First-principles data

Compound	Functional	Result
simulated GeH2Br2	VASP (PBE-MBD)	lattice energy 49.7 kJ mol⁻¹; Vm 68.5 cm³/mol; mass density 3.42 g/cm³
simulated CI2(CN)2	VASP (vdW-DF2)	lattice energy 91.3 kJ mol⁻¹; Vm 108 cm³/mol
simulated CF2BrI	VASP (PBE-MBD)	lattice energy 36.1 kJ mol⁻¹; Vm 79.1 cm³/mol
CH2(CN)2	VASP (PBE-MBD)	lattice energy 74.7 kJ mol⁻¹; Vm 53.5 cm³/mol; mass density 1.23 g/cm³
CH2Cl2	our DFT code (rVV10)	lattice energy 53.8 kJ mol⁻¹; Vm 45.9 cm³/mol; mass density 1.85 g/cm³
simulated CFBr3	r²SCAN-D4	lattice energy 47.8 kJ mol⁻¹; Vm 79.8 cm³/mol; mass density 3.39 g/cm³
CHCl(CN)2	VASP (PBE-MBD)	lattice energy 66.3 kJ mol⁻¹; Vm 70.4 cm³/mol